Computed values

MgZnGeO4 in P4122 (300 K) was studied in DFT (r2SCAN), where its cubic anharmonicity of the forces at classical thermal amplitudes as a percentage of the harmonic term equals 14, its 100 × τ_4ph⁻¹/τ_total⁻¹ for heat-carrying modes equals 3 and its 100 × κ_C/(κ_P + κ_C) equals 3.
Within DFT (r2SCAN), ZnTeO4 in P2/c is found to have a Zn phonon band center of 167 cm^-1, a Te phonon band center of 251 cm^-1 and an O phonon band center of 468 cm^-1.
Cs2IrOCl5 in Cmcm was studied in r2SCAN+rVV10, where its lattice vibrational free energy at 50 K equals 31 meV/atom, its lattice vibrational free energy at 100 K equals 24 meV/atom, its lattice vibrational free energy at 200 K equals 0.0 meV/atom, its lattice vibrational free energy at 298 K equals -35 meV/atom, its lattice vibrational free energy at 600 K equals -186 meV/atom and its lattice vibrational free energy at 1000 K equals -444 meV/atom.
Within r2SCAN+U, alpha-MnMoO4-type CrVO4 is found to have a minimum vanadium–oxygen bond distance d_min of 1.66 angstrom and a minimum chromium–oxygen bond distance d_min of 1.91 angstrom.
Within r2SCAN + spin-orbit coupling, ordered Ga0.5Al0.5Te in P-6m2 (remark: The undoped crystal's own electrons and holes change the coefficient by 10 μV/K or more up to 10¹⁸ per cm³ at 900 K, and the second set's often at heavier doping and lower temperature too. Those values hang on the gap, and on giving electrons and holes the same relaxation time. r2SCAN usually makes a gap too narrow. HSE06 gives these bands a gap of 1.10 eV) is found to have a σ_aa/τ at zero doping and T = 600 K of 0.0030 ×10¹⁸ per Ω m s, a σ_aa/τ at zero doping and T = 900 K of 0.065 ×10¹⁸ per Ω m s, an undoped electrical conductivity over relaxation time along the c axis at 600 K of 0.0047 ×10¹⁸ per Ω m s and an undoped electrical conductivity over relaxation time along the c axis at 900 K of 0.089 ×10¹⁸ per Ω m s.
Within DFT (r2SCAN), Sc3As2 in Pnma is found to have a minimum scandium–arsenic bond distance d_min of 2.68 angstrom.
Within DFT (r2SCAN), BaGe(AsO4)2 in C2/m is found to have a specific heat at constant volume at 298 K of 0.441 J/(g K).
Within HSE06 + spin-orbit coupling, holes in Cu4Mo5O17 in P-1 (remark: The holes are so heavy that they may hop rather than move in bands, which the calculation assumes) is found to have a max. power factor/τ (T = 300 K) of 3.3 ×10¹⁰ W/(m K² s), a max. power factor/τ (T = 600 K) of 3.6 ×10¹⁰ W/(m K² s) and a max. power factor/τ (T = 900 K) of 3.6 ×10¹⁰ W/(m K² s).
Electrons in SrCuSF in P4/nmm was studied in r2SCAN + spin-orbit coupling, where its max. power factor/τ (T = 300 K) equals 2.4 ×10¹⁰ W/(m K² s), its max. power factor/τ (T = 600 K) equals 6.5 ×10¹⁰ W/(m K² s) and its max. power factor/τ (T = 900 K) equals 11 ×10¹⁰ W/(m K² s).
Within DFT (r2SCAN), HgZnS2 in I-42d (at 300 K) is found to have a frequency at 50% cumulative lattice thermal conductivity of 30 cm^-1 and a frequency at 90% cumulative lattice thermal conductivity of 116 cm^-1.
Within r2SCAN + spin-orbit coupling, holes in CaZnSi in P63/mmc (remark: The undoped crystal's own electrons and holes change the coefficient by 10 μV/K or more up to 10²⁰ per cm³ at 300 K, up to 10²⁰ at 600 K and up to 10²⁰ at 900 K, and the second set's often at heavier doping and lower temperature too. Those values, of which some even have their sign reversed, hang on the overlap, and on giving electrons and holes the same relaxation time. r2SCAN can close a real gap. HSE06 gives these bands no gap) is found to have a Seebeck coefficient α for a doping density of 1e+18/cm³ at 900 K of -25 uV/K, a Seebeck coefficient α for a doping density of 1e+19/cm³ at 900 K of -24 uV/K, a Seebeck coefficient α for a doping density of 1e+20/cm³ at 900 K of -16 uV/K and a Seebeck coefficient α for a doping density of 1e+21/cm³ at 900 K of 39 uV/K.
Within DFT (r2SCAN), Ag2MnSnS4 in I-4 (300 K) is found to have a phonon frequency at 50% of cumulative κ_lat (grain size 100 nm) of 29 cm^-1 and a phonon frequency at 90% of cumulative κ_lat (grain size 100 nm) of 99 cm^-1.